Calculated properties

Q: What does TASK give for V_O with 2 N substituted for 2 adjacent O near the amorphous SiO2/amorphous InGaZnO4 interface (model 2) (in the amorphous InGaZnO4, 6.6 Å away from interface 1) (remark: one site in one model; one charge is only metastable; the glass itself may hold the carrier; the defect moves or rebonds away from this site; an unsure charge correction; the same calculation in HSE06 missed its lab check)?
A: The (+2/+1) charge transition level above the VBM of amorphous InGaZnO4 is 3.19 eV.

Q: What does TASK give for Mg on Ga's site near the interface of amorphous Al2O3 on amorphous InGaZnO4 (2.3 Å into the amorphous InGaZnO4 from interface 1) (remark: one site in one model; one charge is only metastable; the glass itself may hold the carrier; the same calculation in HSE06 missed its lab check)?
A: The (0/-1) charge transition level above the VBM of amorphous InGaZnO4 is -0.04 eV.